MgZrRh (100) surface (space group Pnma, No. 62), 11.1 Å film / r²SCAN / avg. NN distance rNN: 2.596 Å / film thickness (nucleus to nucleus): 10.35 Å / smallest interatomic separation: 2.439 Å
Rb2ReBr6 (110) surface (space group Fm-3m, No. 225), 11.1 Å film / GGA-PBEsol (remark: not the ground state) / net magnetic moment μ: 0.33 μB per atom
Ba2SrFeSn2O9 (space group P3m1, No. 156) / GGA-PBEsol / density of states within about 0.4 eV of the Fermi energy: 0.201 states/eV per atom / electron spin polarization in an energy window around EF: -9.77 % / largest atomic spin magnetic moment: 3.170 μB
Ba3Al2GeSi, (100)-oriented film, about 11 Å thick (on the ordered crystal's own axes), with Zn for the outermost Al / vdW-DF2 / calculated bandgap energy: 0.00 eV
alpha-TeO2, Br_{O}, 1 in 16 / optPBE-vdW (remark: doubtful: it includes the strain energy of another functional's geometry) / ΔE_sub: 3.02 eV
BaLaTe2 (space group R-3m, No. 166), P_{Te}, 1 in 14 / r²SCAN / ΔE_sub: 0.36 eV
LaHCl2 (space group R3m), sheet, 1 layer / rVV10 / cleavage energy Ecl: 0.24 J/m²
Hf5Mn4Ga (110) surface (space group P4/mmm, No. 123), 8.9 Å film / HSE (remark: doubtful: the cells may differ in a second way, such as a distortion that only some of them made, so their differences needn't come from the stated change) / work function φ: 4.33 eV
CdSn4Te5 (100) surface (space group I4, No. 79), 9.8 Å film / HSE / ionisation energy: 4.28 eV
Ni3P (space group Cmcm, No. 63) / r²SCAN / calculated bandgap energy: 0.00 eV; vs experiment: Ni3P (I-4): band gap 0 eV (a metal, no gap)
Zr3S (100) surface (space group I-4, No. 82), 10.7 Å film / r²SCAN+SOC (remark: doubtful: it includes the strain energy of another functional's geometry) / surface energy: 1.74 J/m²
CdI2-type PdTe2, Fe_{Pd}, 1 in 9 / r²SCAN+rVV10 / ΔE_sub: 1.07 eV
ramsdellite TiO2 (space group Pnma), Mn substituting for Ti, 1 in 16 / GGA-PBEsol / net spin magnetization integrated over the cell: 3 μB / largest atomic spin magnetic moment: 2.482 μB
La2Co3RuGe4 (space group P-4m2, No. 115) / r²SCAN+rVV10 / density of states within about 0.4 eV of the Fermi energy: 0.575 states/eV per atom / electron spin polarization in an energy window around EF: 7.36 % / largest atomic spin magnetic moment: 0.904 μB
FePt4Ni4 (space group I4/mmm) / PBEsol+DMFT / largest screened d-shell local moment in the paramagnetic phase: 2.784 μB / largest instantaneous d-shell moment m_inst: 2.958 μB
Zr4GaN2S (space group P-6m2, No. 187), Bi_{Zr} (site 2 of 2), 1 in 16 / r²SCAN (remark: doubtful) / ΔE_sub: 3.44 eV
Ba2PdCuP2 (space group P-6m2, No. 187) / HSE / calculated bandgap energy: 0.00 eV
Sc2Ag3 (110) surface (space group I4/mmm, No. 139), 7.4 Å film / HSE / calculated bandgap energy: 0.00 eV
Ti4CrCN4 (space group R3m, No. 160) / PBEsol+DMFT / largest screened d-shell local moment in the paramagnetic phase: 2.452 μB / largest instantaneous d-shell moment m_inst: 2.784 μB
GeSb4STe6 (space group P-3m1, No. 164), Pb_{Sb} (next to 6 Te), 1 in 12 / BLYP (remark: doubtful: it includes the strain energy of another functional's geometry) / ΔE_sub: -0.26 eV
ZrNi2 (space group I4/mmm, No. 139) / r²SCAN / theoretical density: 8.135 g/cm^3 / avg. NN distance rNN: 2.654 Å / Zr–neighbour distance averaged over the 10 closest atoms: 2.671 Å
Mg2Pd3Sn2 (space group R3m, No. 160) / LDA / density of states within about 0.4 eV of the Fermi energy: 0.382 states/eV per atom
RaPbTeO6 (space group P312, No. 149) / HSE / cell parameter a: 5.491 Å / cell parameter along the c axis: 5.909 Å / theoretical density: 7.068 g/cm^3 / avg. NN distance rNN: 2.054 Å / smallest interatomic separation: 1.933 Å
ZrSnSSe3 (space group Pm, No. 6), two-dimensional structure, 2 layers / rev-vdW-DF2 (remark: doubtful) / CBM depth below vacuum: 5.60 eV
ZrNH (110) surface (space group F-43m, No. 216), 3.5 Å film / HSE / CBM depth below vacuum: 2.14 eV
La5InAl4 (space group P4/mmm, No. 123) / r²SCAN / density of states within about 0.4 eV of the Fermi energy: 0.463 states/eV per atom
YAlNb2O8 (space group C2, No. 5) / vdW-DF-cx (remark: doubtful: the cell and its end members may not have kept one structure) / excess enthalpy over a mechanical mixture of C2/c YNbO4 and C2/c AlNbO4: 74.28 meV/atom
Ni2Co5Ru3 (space group Amm2, No. 38) / r²SCAN (remark: doubtful: it includes the strain energy of another functional's geometry) / formation energy per atom: 0.16 eV/atom
ScCoTiSi2 (010) surface (space group C2/m, No. 12), 5.8 Å film / HSE03 / work function φ: 4.13 eV
Zr3Co4Ge4 (space group Immm) / r²SCAN / atomic volume: 14.8 Å³/atom
SrCaInN (001) surface (space group Cmcm, No. 63), 4.9 Å film / r²SCAN (remark: doubtful) / density of states within about 0.2 eV of the Fermi energy: 0.387 states/eV per atom
YSeO3F (010) surface (space group P21/m, No. 11), 10.5 Å film / HSE / calculated minimum direct energy gap: 5.387 eV